{"formula": "amorphous 2:1:1 indium-gallium-zinc oxide", "case": "O atom (neighbours In at 2.08 Å (which has 5 O), In at 2.11 Å (6 O), In at 2.14 Å (5 O)), defect-free, quenched sample 1, 1 eV broadening, energy scale calibrated to ZnO's measured peak", "xc": "LAK with a full core hole on r2SCAN geometries", "remark": "such values missed their lab check; a learned potential made the glass", "onset of the O K-edge absorption (where the cross-section reaches 0.25 Mb) [eV]": 531.49, "centroid of the O K-edge absorption (over 528 to 548 eV) [eV]": 538.47, "peak energy of the O K-edge absorption (1st of 2 peaks) [eV]": 533.2, "peak energy of the O K-edge absorption (2nd of 2 peaks) [eV]": 540.3}
{"formula": "a-InGaO (In:Ga = 1:1)", "case": "O atom (neighbours Ga at 1.81 Å (which has 4 O), Ga at 1.89 Å (5 O), In at 2.16 Å (6 O)), defect-free, quenched sample 3, 1 eV broadening, energy scale calibrated to ZnO's measured peak", "xc": "LAK with a full core hole on r2SCAN geometries", "remark": "such values missed their lab check; a learned potential made the glass", "onset of the O K-edge absorption (where the cross-section reaches 0.25 Mb) [eV]": 532.58, "centroid of the O K-edge absorption (over 528 to 548 eV) [eV]": 538.64, "peak energy of the O K-edge absorption (1st of 2 peaks) [eV]": 535.6, "peak energy of the O K-edge absorption (2nd of 2 peaks) [eV]": 539.5}
{"formula": "a-InGaO (In:Ga = 3:1)", "case": "O atom (of a hydroxyl; neighbours In at 2.22 Å (which has 6 O), In at 2.26 Å (6 O), In at 2.60 Å (7 O); H at 0.975 Å; 0.97 Å from the defect) at interstitial H (charge +1; as a hydroxyl; nearest metals In at 2.6 Å, In at 2.7 Å, In at 2.8 Å, Ga at 2.9 Å and In at 3.5 Å), 1 eV broadening, energy scale calibrated to ZnO's measured peak", "xc": "r2SCAN with a full core hole", "remark": "such values missed their lab check; a learned potential made the glass", "onset of the O K-edge absorption (where the cross-section reaches 0.25 Mb) [eV]": 533.51, "centroid of the O K-edge absorption (over 528 to 548 eV) [eV]": 538.91, "peak energy of the O K-edge absorption (1st of 2 peaks) [eV]": 535.7, "peak energy of the O K-edge absorption (2nd of 2 peaks) [eV]": 538.5}
{"formula": "amorphous 1:1:2 indium-gallium-zinc oxide", "case": "O atom (of a hydroxyl; neighbours Zn at 1.92 Å (which has 4 O), Zn at 2.01 Å (4 O), In at 2.45 Å (6 O); H at 0.988 Å; 0.99 Å from the defect) at interstitial H (charge +1; as a hydroxyl; nearest metals Zn at 2.3 Å, Zn at 2.5 Å, Ga at 2.5 Å, In at 2.9 Å and Ga at 3.0 Å), 1 eV broadening, energy scale calibrated to ZnO's measured peak", "xc": "LAK with a full core hole on r2SCAN geometries", "remark": "such values missed their lab check; a learned potential made the glass", "onset of the O K-edge absorption (where the cross-section reaches 0.25 Mb) [eV]": 533.93, "centroid of the O K-edge absorption (over 528 to 548 eV) [eV]": 539.44, "peak energy of the O K-edge absorption (1st of 2 peaks) [eV]": 539.1, "peak energy of the O K-edge absorption (2nd of 2 peaks) [eV]": 546.7}
{"formula": "amorphous InGaZnO4 of low density (5.53 g/cm³)", "case": "mean spectrum of 8 random O atoms, defect-free, quenched sample 2, 1 eV broadening, energy scale calibrated to ZnO's measured peak", "xc": "LAK with a full core hole on r2SCAN geometries", "remark": "such values missed their lab check; a learned potential made the glass", "onset of the O K-edge absorption (where the cross-section reaches 0.25 Mb) [eV]": 531.96, "centroid of the O K-edge absorption (over 528 to 548 eV) [eV]": 538.58, "peak energy of the O K-edge absorption (1st of 2 peaks) [eV]": 534.1, "peak energy of the O K-edge absorption (2nd of 2 peaks) [eV]": 544.9}
{"formula": "amorphous 5:1:3 indium-gallium-zinc oxide", "case": "O atom (neighbours Zn at 1.96 Å (which has 4 O), In at 2.18 Å (6 O), In at 2.19 Å (6 O), In at 2.20 Å (6 O)), defect-free, quenched sample 1, 1 eV broadening, energy scale calibrated to ZnO's measured peak", "xc": "r2SCAN with a full core hole", "remark": "such values missed their lab check; a learned potential made the glass", "onset of the O K-edge absorption (where the cross-section reaches 0.25 Mb) [eV]": 531.65, "centroid of the O K-edge absorption (over 528 to 548 eV) [eV]": 538.53, "peak energy of the O K-edge absorption (1st of 4 peaks) [eV]": 533.8, "peak energy of the O K-edge absorption (2nd of 4 peaks) [eV]": 535.6, "peak energy of the O K-edge absorption (3rd of 4 peaks) [eV]": 537.2, "peak energy of the O K-edge absorption (4th of 4 peaks) [eV]": 541.4}
{"formula": "amorphous In-Ga-Zn oxide (In:Ga:Zn = 4:1:1)", "case": "O atom (neighbours In at 2.09 Å (which has 5 O), In at 2.18 Å (5 O), In at 2.27 Å (5 O), In at 2.41 Å (5 O); 2.61 Å from the defect) at an O vacancy (charge 0; the missing O was bonded to 2 In and 1 Ga; nearest metals In at 1.6 Å, In at 1.8 Å, Ga at 2.8 Å, In at 3.2 Å and In at 3.9 Å), 1 eV broadening, energy scale calibrated to ZnO's measured peak", "xc": "r2SCAN with half a core hole", "remark": "such values missed their lab check; a learned potential made the glass; includes a lasting rearrangement of the glass", "onset of the O K-edge absorption (where the cross-section reaches 0.25 Mb) [eV]": 531.28, "centroid of the O K-edge absorption (over 528 to 548 eV) [eV]": 538.13, "peak energy of the O K-edge absorption (1st of 3 peaks) [eV]": 533.3, "peak energy of the O K-edge absorption (2nd of 3 peaks) [eV]": 535.4, "peak energy of the O K-edge absorption (3rd of 3 peaks) [eV]": 545.0}
{"formula": "amorphous In-Ga-Zn oxide (In:Ga:Zn = 4:2:3)", "case": "O atom (neighbours In at 2.10 Å (which has 5 O), Zn at 2.13 Å (4 O), In at 2.13 Å (6 O), In at 2.17 Å (5 O)), defect-free, quenched sample 3, 1 eV broadening, energy scale calibrated to ZnO's measured peak", "xc": "LAK with a full core hole on r2SCAN geometries", "remark": "such values missed their lab check; a learned potential made the glass", "onset of the O K-edge absorption (where the cross-section reaches 0.25 Mb) [eV]": 531.60, "centroid of the O K-edge absorption (over 528 to 548 eV) [eV]": 538.47, "peak energy of the O K-edge absorption (1st of 3 peaks) [eV]": 534.0, "peak energy of the O K-edge absorption (2nd of 3 peaks) [eV]": 538.7, "peak energy of the O K-edge absorption (3rd of 3 peaks) [eV]": 542.9}
{"formula": "amorphous 1:2:1 indium-gallium-zinc oxide", "case": "O atom (neighbours Zn at 1.92 Å (which has 4 O), Ga at 1.95 Å (5 O), In at 2.19 Å (5 O), In at 2.22 Å (6 O)), defect-free, quenched sample 3, 1 eV broadening, energy scale calibrated to ZnO's measured peak", "xc": "r2SCAN with half a core hole", "remark": "such values missed their lab check; a learned potential made the glass", "onset of the O K-edge absorption (where the cross-section reaches 0.25 Mb) [eV]": 531.76, "centroid of the O K-edge absorption (over 528 to 548 eV) [eV]": 539.32, "peak energy of the O K-edge absorption (1st of 3 peaks) [eV]": 534.0, "peak energy of the O K-edge absorption (2nd of 3 peaks) [eV]": 537.3, "peak energy of the O K-edge absorption (3rd of 3 peaks) [eV]": 541.4}
{"formula": "amorphous 2:2:1 indium-gallium-zinc oxide", "case": "mean spectrum of 8 random O atoms, defect-free, quenched sample 4, 1 eV broadening, energy scale calibrated to ZnO's measured peak", "xc": "r2SCAN with half a core hole", "remark": "such values missed their lab check; a learned potential made the glass", "onset of the O K-edge absorption (where the cross-section reaches 0.25 Mb) [eV]": 531.70, "centroid of the O K-edge absorption (over 528 to 548 eV) [eV]": 538.88, "peak energy of the O K-edge absorption (1st of 3 peaks) [eV]": 534.8, "peak energy of the O K-edge absorption (2nd of 3 peaks) [eV]": 536.8, "peak energy of the O K-edge absorption (3rd of 3 peaks) [eV]": 539.6}
{"formula": "amorphous 10:1:1 indium-gallium-zinc oxide", "case": "O atom (neighbours In at 2.08 Å (which has 5 O), In at 2.20 Å (5 O), In at 2.27 Å (6 O)), defect-free, quenched sample 1, 1 eV broadening, energy scale calibrated to ZnO's measured peak", "xc": "r2SCAN with half a core hole", "remark": "such values missed their lab check; a learned potential made the glass", "onset of the O K-edge absorption (where the cross-section reaches 0.25 Mb) [eV]": 530.90, "centroid of the O K-edge absorption (over 528 to 548 eV) [eV]": 538.03, "peak energy of the O K-edge absorption (1st of 4 peaks) [eV]": 533.0, "peak energy of the O K-edge absorption (2nd of 4 peaks) [eV]": 538.3, "peak energy of the O K-edge absorption (3rd of 4 peaks) [eV]": 543.6, "peak energy of the O K-edge absorption (4th of 4 peaks) [eV]": 546.2}
{"formula": "amorphous 1:3:6 indium-gallium-zinc oxide", "case": "O atom (neighbours Zn at 1.97 Å (which has 4 O), Zn at 2.01 Å (5 O), Zn at 2.05 Å (5 O), In at 2.10 Å (6 O)), defect-free, quenched sample 1, 1 eV broadening, energy scale calibrated to ZnO's measured peak", "xc": "r2SCAN with half a core hole", "remark": "such values missed their lab check; a learned potential made the glass", "onset of the O K-edge absorption (where the cross-section reaches 0.25 Mb) [eV]": 531.58, "centroid of the O K-edge absorption (over 528 to 548 eV) [eV]": 538.97, "peak energy of the O K-edge absorption (1st of 3 peaks) [eV]": 534.7, "peak energy of the O K-edge absorption (2nd of 3 peaks) [eV]": 539.8, "peak energy of the O K-edge absorption (3rd of 3 peaks) [eV]": 545.8}
{"formula": "amorphous In-Zn oxide (In:Zn = 1:1)", "case": "mean spectrum of 32 random O atoms, defect-free, 1 eV broadening, energy scale calibrated to ZnO's measured peak", "xc": "r2SCAN with a full core hole", "remark": "such values missed their lab check; a learned potential made the glass", "onset of the O K-edge absorption (where the cross-section reaches 0.25 Mb) [eV]": 531.54, "centroid of the O K-edge absorption (over 528 to 548 eV) [eV]": 538.29, "peak energy of the O K-edge absorption (1st of 2 peaks) [eV]": 533.6, "peak energy of the O K-edge absorption (2nd of 2 peaks) [eV]": 537.4}
{"formula": "amorphous 3:1:2 indium-gallium-zinc oxide", "case": "O atom (neighbours Ga at 1.87 Å (which has 4 O), Zn at 1.98 Å (4 O), Zn at 1.99 Å (4 O), In at 2.54 Å (4 O); 3.35 Å from the defect) at an O vacancy (charge 0; the missing O was bonded to 2 In and 1 Ga; nearest metals Ga at 1.5 Å, In at 1.8 Å, In at 2.5 Å, Ga at 3.4 Å and Zn at 3.5 Å), 1 eV broadening, energy scale calibrated to ZnO's measured peak", "xc": "r2SCAN with half a core hole", "remark": "such values missed their lab check; a learned potential made the glass", "onset of the O K-edge absorption (where the cross-section reaches 0.25 Mb) [eV]": 531.56, "centroid of the O K-edge absorption (over 528 to 548 eV) [eV]": 538.50, "peak energy of the O K-edge absorption (1st of 2 peaks) [eV]": 536.5, "peak energy of the O K-edge absorption (2nd of 2 peaks) [eV]": 544.3}
{"formula": "amorphous 1:1:4 indium-gallium-zinc oxide", "case": "O atom (neighbours Zn at 1.87 Å (which has 3 O), Zn at 2.02 Å (5 O), Zn at 2.06 Å (4 O), Zn at 2.14 Å (5 O)), defect-free, quenched sample 1, 1 eV broadening, energy scale calibrated to ZnO's measured peak", "xc": "r2SCAN with a full core hole", "remark": "such values missed their lab check; a learned potential made the glass", "onset of the O K-edge absorption (where the cross-section reaches 0.25 Mb) [eV]": 531.63, "centroid of the O K-edge absorption (over 528 to 548 eV) [eV]": 538.54, "peak energy of the O K-edge absorption (1st of 4 peaks) [eV]": 533.7, "peak energy of the O K-edge absorption (2nd of 4 peaks) [eV]": 536.2, "peak energy of the O K-edge absorption (3rd of 4 peaks) [eV]": 538.8, "peak energy of the O K-edge absorption (4th of 4 peaks) [eV]": 544.7}
{"formula": "glassy In2O3", "case": "O atom (neighbours In at 2.14 Å (which has 5 O), In at 2.16 Å (5 O), In at 2.18 Å (6 O), In at 2.24 Å (5 O)), defect-free, quenched sample 1, 1 eV broadening, energy scale calibrated to ZnO's measured peak", "xc": "r2SCAN with half a core hole", "remark": "such values missed their lab check; a learned potential made the glass", "onset of the O K-edge absorption (where the cross-section reaches 0.25 Mb) [eV]": 531.63, "centroid of the O K-edge absorption (over 528 to 548 eV) [eV]": 538.32, "peak energy of the O K-edge absorption (1st of 4 peaks) [eV]": 533.7, "peak energy of the O K-edge absorption (2nd of 4 peaks) [eV]": 536.6, "peak energy of the O K-edge absorption (3rd of 4 peaks) [eV]": 543.2, "peak energy of the O K-edge absorption (4th of 4 peaks) [eV]": 546.1}